Calculated properties

Si(100)-(2×1) with two H atoms per dimer, one at each end, surface Si atom (bonded to 3 Si, and to O of the adsorbate; level with the adsorbate-free surface's top heavy atom) beside reacted acetone (turned into C3H7O (with H from the slab, on Si)), areal coverage of 0.85 per square nanometer | PBEsol ΔSCF on r²SCAN+rVV10 geometries (remark: other products may be lower) | core-level Si 2p3/2 binding energy (from the vacuum level of the adsorbate-free surface, calibrated to one measured line) 104.72 eV | core-level Si 2p3/2 binding-energy shift (relative to the substrate's own line) 0.73 eV
amorphous SiO2 with 4.1 OH per nm², Si atom (in a molecule with no bond to the surface; bonded to 3 O and C) of intact adsorbed Si(nPr)(OMe)3, coverage 0.69 per nm² | r²SCAN ΔSCF on r²SCAN+rVV10 geometries (remark: its lab check passed, but had no case like this; one small patch, and a learned potential made the glass; the surface is metastable, as it has a lower form) | core-level Si 2p3/2 binding energy (from the vacuum level of the adsorbate-free surface, calibrated to one measured line) 107.46 eV | core-level Si 2p3/2 binding-energy shift (relative to the substrate's own line) -1.40 eV | initial-state part of the Si 2p3/2 shift (relative to the substrate's own line) -1.35 eV | final-state (screening) part of the Si 2p3/2 shift (relative to the substrate's own line) -0.05 eV
bare NiSi(010), in the setting Pnma, whose b is the shortest axis, Si atom (in Cl4Si2; bonded to 2 Cl and Si, and to Si of the surface) of reacted Si2Cl6 (split into Cl4Si2 (on Ni and Si) and 2 × Cl (on Si)), coverage 0.89 per nm² | r²SCAN ΔSCF on r²SCAN+rVV10 geometries (remark: its lab check passed, but had no case like this; the thin slab distorts; the surface is metastable, as it has a lower form; other products may be lower) | core-level Si 2p3/2 binding energy (from the Fermi level, calibrated to one measured line) 100.92 eV | core-level Si 2p3/2 binding-energy shift (relative to the substrate's own line) 1.35 eV | initial-state part of the Si 2p3/2 shift (relative to the substrate's own line) 0.93 eV | final-state (screening) part of the Si 2p3/2 shift (relative to the substrate's own line) 0.42 eV